Simulation summary

With a mean-field microkinetic model on r2SCAN+rVV10//rev-vdW-DF2 (worse than guessing on published processes), we obtain for thermal ALD of Ni2Si on Ni-terminated δ-Ni2Si(100) (axes b < a < c) from Ni(CH2CHCH2)Cp, then SiH2Cl2 (doses: 10 Pa for 2 s then 100 Pa for 10 s, with 5 s purges) (remark: this model missed its lab check; growth from the precursor alone may be false; the precursor already loosens a ligand as it lands; the model has no sink for the precursor's carbon, so any that stays limits growth; some by-products' volatility is assumed; self-limited growth, off the film's composition) a net Ni growth per cycle (100 °C) of 2.2 atoms/nm² and a net Si growth per cycle (100 °C) of 4.0 atoms/nm².

With a mean-field microkinetic model on r2SCAN+rVV10//rev-vdW-DF2 (worse than guessing on published processes), we obtain for Ni(dmap)2/SiH₄ thermal ALD of NiSi on Ni/Si-terminated NiSi(010) (b < a < c setting) (doses: 10 Pa for 2 s then 100 Pa for 10 s, with 5 s purges, dmap: 1-dimethylamino-2-propoxide) (remark: this model missed its lab check; growth from the precursor alone may be false; the precursor already loosens a ligand as it lands; the model has no sink for the precursor's carbon, so any that stays limits growth; saturation is unsure, as dense layers rebuild the surface; unlimited, CVD-like growth from an endless supply of gas, off the film's composition, with solid C favoured; the amount may depend on the film's assumed reach) a net Ni growth per cycle (200 °C) of 46 atoms/nm², a net Si growth per cycle (200 °C) of 91 atoms/nm², a net Ni growth per cycle (300 °C) of 60 atoms/nm², a net Si growth per cycle (300 °C) of 120 atoms/nm², a net Ni growth per cycle (400 °C) of 88 atoms/nm² and a net Si growth per cycle (400 °C) of 180 atoms/nm².

With a mean-field microkinetic model on optB88-vdW//rev-vdW-DF2 (worse than guessing on published processes), we obtain for thermal ALD of Ni on Ni(111) with an Ni(dmap)2 half-cycle followed by a Zn(C₂H₅)₂ half-cycle (doses: 10 Pa for 2 s then 100 Pa for 10 s, with 5 s purges, dmap: 1-dimethylamino-2-propoxide) (remark: this model missed its lab check; the model has no sink for the precursor's carbon, so any that stays limits growth; unlimited, CVD-like growth from an endless supply of gas, with solid C favoured) a net Ni growth per cycle (400 °C) of 12 atoms/nm².